First-principles data

Rh Σ3(111) with substitutional F at both the expanded and compressed GB sites / PET-MAD (a learned potential) / GB segregation energy E_seg per defect -2.08 eV / γGB -10.6 J m-2 / volume expansion per unit boundary area 3.34 angstrom
O jump along Si³⁺–(CH2)_O–Ge_Si (Ge replacing Si⁴⁺) at the SiO2/Si(001) interface (model A, across, no. 12, θ(Si–O–Si) = 140°) / HSE06 / energy difference for the hop (final minus initial) 0.953 eV / migration energy 3.57 eV
O-doped Cu Σ3(112) grain boundary (interstitial site 1) / PET-MAD (a learned potential) / GB segregation energy E_seg per defect -0.815 eV / γGB -0.179 J m-2 / volume expansion per unit boundary area 0.556 angstrom
Si⁰→Si¹⁺→O migration step of lead at the (110)-oriented Si/SiO2 interface (structural model C, entry no. 45, Si–Si = 2.39 Å, Si–O–Si = 141°) subjected to +3.2% strain / HSE06 / defect formation energy E_form, taking the atom in crystalline silicon as the reference 2.61 eV / energy difference for the hop (final minus initial) -1.47 eV
C-for-Si substitution in layer 1 of wide a-Ti0.50Si0.50/Si interface sample 10 (site 1, NN: 1 Ti + 4 Si) / a tunnelling model on HSE06 + spin-orbit coupling / base-10 logarithm of the contact resistivity in Ω·cm² -8.92
amorphous Ti0.50Si0.50 contact on Si (sample 22) with Se at void site 3 of the film, next to 1 Ti and 6 Si atoms / PET-MAD (a learned potential, unrelaxed) / segregation energy relative to the bulk 1.99 eV
interfacial H diffusion step along O-Si⁴⁺-O in thick Si(001)/SiO2 (model D, site 16, θ(Si-O-Si) = 131°, 139°) / r2SCAN (CP2K, relaxed) / defect formation energy E_form, taking the atom in crystalline silicon as the reference 0.26 eV / migration energy 1.11 eV
amorphous Pt0.50Si0.50 contact on Si (sample 3) with Se at void site 1 of the film, next to 5 Pt and 5 Si atoms / PET-MAD (a learned potential, unrelaxed) / segregation energy relative to the bulk 3.04 eV
oxygen on a monolayer of Pt on Os on Ir(111) at +5.5% strain / PET-MAD (a learned potential) / O adatom adsorption energy (1/4 ML) -1.93 eV / differential O chemisorption energy (1/4 → 1/2 ML) -1.42 eV / differential O adsorption energy from 1/2 to 1 ML -0.415 eV / wavenumber of the perpendicular mode of adsorbed O at 1/4 ML 368 cm⁻¹
atom of aluminum moving across linkage 21 (Si²⁺-O-Si⁴⁺, bond angle of 150 degrees) at the -1.2%-strained model B interface between Si(001) and SiO2 / PET-MAD (a learned potential) / energy difference for the hop (final minus initial) 0.773 eV / migration energy 1.06 eV
a (20-21) grain boundary in Ru with O in hole 1 and C in hole 3 and O for its roomy atom / PET-MAD (a learned potential, grain ang: 16, relaxed ang: 12) / GB segregation energy E_seg per defect -1.17 eV / volume expansion per unit boundary area 1.13 angstrom
Σ3 (111) twin boundary in rhodium with phosphorus replacing the host atoms at one spacious site and one crowded site per 2 boundary unit cells / r²SCAN / GB segregation energy E_seg per defect -0.666 eV / γGB -1.60 J m-2 / volume expansion per unit boundary area 1.74 angstrom / grain boundary specific resistivity 1.255 fΩ m²
O/Pd(111) at +5% strain / the mean of r2SCAN and BEEF-vdW / O adatom adsorption energy (1/4 ML) -1.51 eV / differential O chemisorption energy (1/4 → 1/2 ML) -0.97 eV / wavenumber of the perpendicular mode of adsorbed O at 1/4 ML 369 cm⁻¹ / energy of interchanging the first and second layers of the O-covered surface 0.00 eV/atom
C hopping along Si⁰-Si¹⁺-O at a Si(110)/SiO2 interface, model D (entry 35: Si-Si 2.38 Å, Si-O-Si 140°) / PET-MAD (a learned potential) / defect formation energy E_form, taking the atom in crystalline silicon as the reference 0.0518 eV / migration energy 3.50 eV
S hopping along Si¹⁺-O-Si³⁺ at a Si(110)/SiO2 interface, model C (across 27: Si-O-Si 143°) at +5.0% strain / PET-MAD (a learned potential) / energy difference for the hop (final minus initial) 0.426 eV / migration energy 1.73 eV
substitutional Sb on Si site 2 (2 Ti, 2 Ge and 2 Si neighbors) in plane 1 of the amorphous Ti0.33(Si,Ge)0.67/Si0.5Ge0.5 interface (sample 4) / HSE06 + spin-orbit coupling / segregation energy relative to the bulk -0.685 eV / shift in the Schottky barrier for electrons -0.131 eV
compound (HO)2(H3C)Si–OSiH3 / OrbMol (a learned potential, on PBE0 structures) / bond energy E(Si–O) 6.060 eV / energy of reaction with the CF radical -1.655 eV
Ru (11-22) grain boundary with interstitial C at site 2 and substitutional S at the loose site / PET-MAD (a learned potential) / GB segregation energy E_seg per defect -0.385 eV / γGB 0.0144 J m-2 / volume expansion per unit boundary area 0.944 angstrom
Li hopping along P(for O)-Si⁴⁺-O in amorphous SiO2, model E (around 31: Si-O-Si 120° and 120°) / PET-MAD (a learned potential) / energy difference for the hop (final minus initial) 0.228 eV / migration energy 0.306 eV
Ru grain boundary on (10-11) with its loosely packed Ru atom replaced by F / LDA (CP2K, on a learned potential's structure) / grain boundary specific resistivity 1.037 fΩ m²
B for Ge in the film (site 11, with 6 Ti and 2 Si as neighbours) at a contact of amorphous Ti0.50(Si,Ge)0.50 on Si0.5Ge0.5, sample 10 / HSE06 + spin-orbit coupling / segregation energy relative to the bulk -0.783 eV / shift in the Schottky barrier for electrons -0.0459 eV
Se_Si defect coordinated to 2 Ge and 2 Si at site 1 in plane 1 of Si0.5Ge0.5/a-Ti0.50(Si,Ge)0.50 junction sample 11 / r²SCAN / ΔV (doped − undoped) 4.70 Å^3 / residual energy after dopant removal 0.00084 eV / unsigned residual change in volume following dopant removal 0.31 Å^3
Σ13 coincidence site lattice boundary on the (510) plane in copper / LDA (CP2K, on a learned potential's structure) / grain boundary specific resistivity 0.1066 fΩ m²
Si migration along Sn–O–Si⁴⁺ at the Si(001)/SiO2 interface (Sn substituting for Si²⁺, model A, crossing 17, ∠Si–O–Si = 144°) / HSE06 (VASP, on a learned potential's structure, mesh: 2) / defect formation energy E_form, taking the atom in crystalline silicon as the reference 1.58 eV / energy difference for the hop (final minus initial) 1.85 eV
O hopping along Si⁰-Si³⁺-SiH2(for O) at a Si(111)/SiO2 interface, model E (entry 33: Si-Si 2.43 Å, Si-O-Si 131°) / PET-MAD (a learned potential) / energy difference for the hop (final minus initial) 0.443 eV / migration energy 3.40 eV
silicon diffusion via Si⁰-Si²⁺-O at the -2.0% strained SiO2/Si(111) interface (model A, entry 28, Si-Si bond length 2.46 Å, Si-O-Si bond angle 136°) / HSE06 / defect formation energy E_form, taking the atom in crystalline silicon as the reference 2.52 eV / energy difference for the hop (final minus initial) 1.00 eV
amorphous Ti0.50Ge0.50 contact on Ge (sample 1) with Ga in place of the Ge atom at site 7 in the film (adjacent to 7 Ti and 1 Ge) / r2SCAN (VASP, relaxed) / segregation energy relative to the bulk 0.345 eV / shift in the Schottky barrier for electrons 0.0186 eV / ΔV (doped − undoped) 2.03 Å^3
a Σ13(134) grain boundary in Cu with C in hole 1 and C for its tight atom / r2SCAN (our DFT code, on a learned potential's structure, grain ang: 12.5, mesh ang: 48, relaxed ang: 8) / GB segregation energy E_seg per defect -1.25 eV / γGB -0.293 J m-2
As_Si defect coordinated to 2 Ge and 2 Si at site 1 in plane 3 of Si0.5Ge0.5/a-Ti0.50(Si,Ge)0.50 junction sample 9 / a tunnelling model on r2SCAN (VASP, relaxed) / base-10 logarithm of the contact resistivity in Ω·cm² -9.43
compound H2FSi–OSiH3 / OrbMol (a learned potential, on PBE0 structures) / bond energy E(Si–O) 5.857 eV / energy change on reaction with one fluorine atom -0.750 eV
Ga substituting for Ge in an amorphous Ti0.62(Si,Ge)0.38 contact film on Si0.5Ge0.5 (sample 4, site 6, 7 Ti and 2 Si neighbors) / r²SCAN / ΔV (doped − undoped) 0.532 Å^3 / residual energy after dopant removal 0.00043 eV / unsigned residual change in volume following dopant removal 0.19 Å^3
(10-15) grain boundary in ruthenium doped interstitially with carbon at position 2 / r²SCAN / GB segregation energy E_seg per defect -1.36 eV / γGB 1.23 J m-2 / volume expansion per unit boundary area 0.299 angstrom / grain boundary specific resistivity 0.7184 fΩ m²